DFT results

With LDA, we obtain for the CdNa$_{2}$SiSe$_{4}$ (100) surface (space group I$\bar{4}$2m) (11.2 Å film) an electron affinity of 4.2 eV.

With optB88-vdW, we obtain for a two-dimensional (2D) nanosheet of bismuth tribromide (space group P2$_{1}$/c) (1 layer) an electron affinity of 4.6 eV.

With mTASK, we obtain for the (010) surface of KBr3 (space group P-1) (12.3 Å film) an electron affinity of 4.5 eV.

Calculations on the (010) surface of InGaTe3 (space group Cc) (19.2 Å film) with r2SCAN yield an electron affinity of 4.3 eV.

Calculations on the BiCuS$_{2}$ (100) surface (space group Fdd2) (7.6 Å film) with MS-PBEl yield an electron affinity of 3.1 eV.

Calculations on the PdLaP (11$\bar{2}$0) surface (space group P6$_{3}$/mmc) (4.2 Å film) with PBEsol yield an electron affinity of 3.3 eV.

Calculations on the PtSrBa (11$\bar{2}$0) surface (space group P3m1) (4.4 Å film) with HSE03 yield an electron affinity of 2.3 eV.

Calculations on the sodium aurate (100) surface (space group Cmcm) (7.2 Å film) with LDA yield an electron affinity of 4.3 eV.

Calculations on the (100) surface of CaTiN2 (space group Pmmn) (5.4 Å film) with r2SCAN+rVV10 yield an electron affinity of 1.9 eV.

With vdW-DF3-opt1, we obtain for the Zn$_{2}$SrK$_{2}$S$_{4}$ (010) surface (space group C2/m) (8.0 Å film) an electron affinity of 3.1 eV.

With LDA, we obtain for a sheet of Te2Se (space group P63mc) (4 layers) (remark: doubtful) an electron affinity of 5.8 eV.

Calculations on a sheet of Na2PtI6 (space group R-3) (1 layer) with r2SCAN+D3(BJ) yield an electron affinity of 4.9 eV.

With vdW-DF2, we obtain for the Al$_{2}$In$_{3}$P$_{3}$Sb$_{2}$ (010) surface (space group Cm) (4.2 Å film) an electron affinity of 3.9 eV.

Calculations on the ordered InP$_{0.6}$Sb$_{0.4}$ (100) surface (space group C2) (19.4 Å film) with HSE06 yield an electron affinity of 3.3 eV.

With HSE06, we obtain for the (11-20) surface of Cd5S3Te2 (space group R3m) (8.6 Å film) an electron affinity of 3.9 eV.

Calculations on a two-dimensional (2D) nanosheet of ordered GeSe$_{0.5}$Te$_{0.5}$ (space group Pmc2$_{1}$) (1 layer) with LDA yield an electron affinity of 3.7 eV.

Calculations on the Ga$_{2}$InAsSb$_{2}$ (100) surface (space group Imm2) (8.6 Å film) with r2SCAN yield an electron affinity of 3.9 eV.

Calculations on the ScYN$_{2}$ (110) surface (space group I4$_{1}$/amd) (16.6 Å film) with r2SCAN+D3(BJ)-ATM yield an electron affinity of 2.4 eV.

Calculations on Bi on the Pt site (next to 3 Se and 3 Te) in a sheet of Pt$_{3}$Se$_{4}$Te$_{2}$ (1 in 9) with MS2 (remark: doubtful) yield an electron affinity of 4.8 eV.

With PBEsol, we obtain for the (001) surface of NaLiZnSe2 (space group C2/m) (7.9 Å film) an electron affinity of 2.6 eV.

With LDA, we obtain for the (11-20) surface of KZnP (space group P-6m2) (10.1 Å film) an electron affinity of 2.6 eV.

Calculations on the BiAg$_{2}$SbSe$_{4}$ (110) surface (space group Imma) (8.6 Å film) with HSE06 yield an electron affinity of 4.0 eV.

Calculations on the TlBa$_{2}$PCl$_{2}$ (11$\bar{2}$0) surface (space group P$\bar{6}$m2) (6.6 Å film) with r2SCAN yield an electron affinity of 2.4 eV.

Calculations on a two-dimensional (2D) nanosheet of ordered PtS$_{0.5}$Se$_{1.5}$ with HISS (remark: doubtful) yield an electron affinity of 4.4 eV.

Calculations on the WZrMn$_{2}$O$_{8}$ (010) surface (space group Cmmm) (10.5 Å film) with HSE06 (remark: not the ground state) yield an electron affinity of 5.3 eV.

With r2SCAN, we obtain for the KCNSe (010) surface (space group Pbcm) (16.7 Å film) an electron affinity of 1.6 eV.

Calculations on the Ag$_{2}$GeS$_{3}$ (100) surface (space group Imm2) (7.6 Å film) with BEEF-vdW yield an electron affinity of 4.4 eV.

Calculations on the AlGa$_{2}$N$_{2}$P (100) surface (space group Imm2) (10.2 Å film) with PBEsol+D3(BJ) yield an electron affinity of 3.8 eV.

With BLYP, we obtain for the (010) surface of AuGaTe3 (space group P-1) (12.8 Å film) an electron affinity of 4.2 eV.

Calculations on a sheet of Mo2S2SeTe (space group Pm) (1 layer) with LDA (remark: doubtful) yield an electron affinity of 4.0 eV.

With BEEF-vdW, we obtain for the (001) surface of PbSnSe2 (space group Cmmm) (15.1 Å film) an electron affinity of 3.9 eV.

With HSE06, we obtain for the (110) surface of Na4GaI5 (space group C2/m) (8.6 Å film) an electron affinity of 2.1 eV.